Simulation summary

We ran r2SCAN+rVV10 on the reaction O-H* + MoO2Cl2 → O-MoO2Cl* + HCl at a full inhibitor layer of butylphosphonic acid (bound by BuPO3H2 → PC4H10O3* + H*; 2.8 per nm²), less one molecule per cell, on w-CoO(0001) with a bridging OH density of 5.7 × 10¹⁴ cm⁻² (Co native oxide model) (1.40 nm² periodic slab model) and found that its reacting H–Cl bond distance at the saddle point is 1.52 Å, its reacting Mo–O bond distance at the saddle point is 1.88 Å, its reacting O–H bond distance at the saddle point is 1.25 Å and its reacting Mo–Cl bond distance at the saddle point is 3.19 Å.

When the reaction O-H* + MoO2Cl2 → O-MoO2Cl* + HCl at a full inhibitor layer of benzoic acid (bound by PhCOOH + OH* → C7H5O2* + H2O; 3.4 per nm²), less one molecule per cell, on a-SiO₂ with an OH site density of 4.1 sites/nm² (1.45 nm² periodic slab model) is calculated with r2SCAN+rVV10 (remark: one patch of a glass that a learned potential made; the slab has a lower form), the reacting H–Cl bond distance at the saddle point is 1.36 Å, the reacting Mo–O bond distance at the saddle point is 2.04 Å, the reacting O–H bond distance at the saddle point is 1.54 Å and the reacting Mo–Cl bond distance at the saddle point is 2.70 Å.

We ran r2SCAN+rVV10 on the reaction O-H* + HfCl4 → O-HfCl3* + HCl at a full inhibitor layer of pinacolborane (bound by HBpin + H* → BC6H12O2* + H2; 3.3 per nm²), less one molecule per cell, on a-HfO₂ with an OH site density of 6.7 sites/nm² (1.19 nm² periodic slab model) (remark: one patch of a glass that a learned potential made) and found that its reacting H–Cl bond distance at the saddle point is 1.31 Å, its reacting Hf–O bond distance at the saddle point is 1.95 Å, its reacting O–H bond distance at the saddle point is 1.91 Å and its reacting Hf–Cl bond distance at the saddle point is 2.89 Å.

We ran r2SCAN+rVV10 on the reaction O-H* + HfCl4 → O-HfCl3* + HCl at a full inhibitor layer of acetic acid (bound by AcOH + OH* → C2H3O2* + H2O; 4.5 per nm²), less one molecule per cell, on hydroxylated monoclinic ZrO2(-111), with 4.5 bridging OH per nm² (1.33 nm² cell) and found that its reacting H–Cl bond distance at the saddle point is 1.31 Å, its TS Hf···O distance, shorter reacting contact is 1.96 Å, its longer forming-or-breaking Hf-O distance at the TS is 2.11 Å, its reacting O–H bond distance at the saddle point is 2.13 Å and its reacting Hf–Cl bond distance at the saddle point is 4.22 Å.

We ran r2SCAN+rVV10 on the reaction O-H* + MoO2Cl2 → O-MoO2Cl* + HCl at a full inhibitor layer of butylsilane (bound by SiH3(nBu) + H* → SiC4H11* + H2; 2.7 per nm²) on a-Al₂O₃ with an OH site density of 7.2 sites/nm² (1.11 nm² periodic slab model) (remark: one patch of a glass that a learned potential made; the slab has a lower form) and found that its reacting H–Cl bond distance at the saddle point is 1.50 Å, its reacting Mo–O bond distance at the saddle point is 2.26 Å, its reacting O–H bond distance at the saddle point is 1.28 Å and its reacting Mo–Cl bond distance at the saddle point is 2.96 Å.

We ran r2SCAN+rVV10 on the reaction [C4H9O3P]H* + MoCl5 → [C4H9O3P]MoCl4* + HCl at a full inhibitor layer of butylphosphonic acid (bound by BuPO3H2 → PC4H10O3* + ½ H2; 5.4 per nm²), less one molecule per cell, on bare Co(0001) (1.47 nm² cell) and found that its reacting H–Cl bond distance at the saddle point is 1.37 Å, its reacting Mo–O bond distance at the saddle point is 2.12 Å, its reacting O–H bond distance at the saddle point is 1.57 Å and its reacting Mo–Cl bond distance at the saddle point is 2.55 Å.

We ran r2SCAN+rVV10 on the reaction O-H* + MoCl5 → O-MoCl4* + HCl at a full inhibitor layer of bis(dimethylamino)dimethylsilane (bound by SiMe2(NMe2)2 + H* → SiC4H12N* + C2H7N; 2.0 per nm²), less one molecule per cell, on OH-terminated a-MoO₃ (4.1 OH/nm²) as a model for molybdenum native oxide (1.46 nm² periodic slab model) (remark: one patch of a glass that a learned potential made; the reference layer relaxed to a lower form) and found that its reacting H–Cl bond distance at the saddle point is 1.32 Å, its reacting Mo–O bond distance at the saddle point is 1.76 Å, its reacting O–H bond distance at the saddle point is 1.64 Å and its reacting Mo–Cl bond distance at the saddle point is 3.45 Å.

We ran r2SCAN+rVV10 on the reaction O-H* + HfCl4 → O-HfCl3* + HCl at a full inhibitor layer of 3-hexyne (bound by hexyne + H* → C6H11*; 2.7 per nm²), less one molecule per cell, on amorphous WO3 with 4.1 OH per nm² (a model of tungsten's native oxide) (1.46 nm² cell) (remark: one patch of a glass that a learned potential made) and found that its reacting H–Cl bond distance at the saddle point is 1.30 Å, its reacting Hf–O bond distance at the saddle point is 2.11 Å, its reacting O–H bond distance at the saddle point is 2.21 Å and its reacting Hf–Cl bond distance at the saddle point is 2.87 Å.

When the reaction O-H* + MoCl5 → O-MoCl4* + HCl at a full inhibitor layer of (dimethylamino)trimethylsilane (bound by SiMe3(NMe2) + H* → SiC3H9* + C2H7N; 3.4 per nm²), less one molecule per cell, on OH/H-terminated Si(100)-(2×1) (one of each per dimer, all OH on the same side of the dimer row) (1.18 nm² periodic slab model) is calculated with r2SCAN+rVV10 (remark: its electronic state is in doubt), the reacting H–Cl bond distance at the saddle point is 1.38 Å, the reacting Mo–O bond distance at the saddle point is 2.07 Å, the reacting O–H bond distance at the saddle point is 1.48 Å and the reacting Mo–Cl bond distance at the saddle point is 2.84 Å.

We ran r2SCAN+rVV10 on the reaction O-H* + HfCl4 → O-HfCl3* + HCl at a full inhibitor layer of 3-hexyne (bound by hexyne + H* → C6H11*; 2.8 per nm²) on Cu₂O(100) with a bridging OH density of 5.6 nm⁻², as a model of the native oxide on Cu (1.43 nm² periodic slab model) (remark: an unconfirmed saddle) and found that its reacting H–Cl bond distance at the saddle point is 1.43 Å, its reacting Hf–O bond distance at the saddle point is 2.06 Å, its reacting O–H bond distance at the saddle point is 1.47 Å and its reacting Hf–Cl bond distance at the saddle point is 2.65 Å.